DFT results

Task: estimate the optB88-vdW result for a S-on-N substitution (S_N) (next to 3 Mo and 3 V) in Mo2 N4 Ti1 V1 (P-6m2, no. 187) (substitution level 1/16).
Answer: density of states N(E) averaged over approximately EF ± 0.4 eV 0.420 states/eV per atom

Q: What does PBEsol give for a neutral vacant Ta site (Va_Ta) (site 1 of 2) in C1 Ta1 W1 (P-3m1, no. 164) (48-atom supercell)?
A: The density of states N(E) averaged over approximately EF ± 0.4 eV is 0.413 states/eV per atom.